Computed values

crystal  space group  theory  volume [Å³/atom]
V4GaSiN2  P-6m2  DFT-r2SCAN  11.4
IrCuF6  C2/c  r²SCAN+U  12.1